## Y2Te5O13 (space group P-1, No. 2)
HSE06 hybrid DFT results
calculated min. direct gap: 4.29 eV

## CuZn2ScS4 (space group I-42m, No. 121)
HSE06 hybrid DFT results
calculated min. direct gap: 3.19 eV
density: 3.69 g/cc
ΔE vs. competing phases: 91 meV per atom